First-principles data

| crystal | space group | case | theory | remark | binding energy of interstitial He to the vacancy (positive if they attract, without zero-point energy) [eV] | binding energy of interstitial He to the vacancy (positive if they attract, with zero-point energy) [eV] |
|---|---|---|---|---|---|---|
| dipalladium silicide | P-62m | V_Si–He complex, minimum-energy V_Si site, He neighbors: 9 Pd | r²SCAN | not checked against measurements | 1.01 | 1.03 |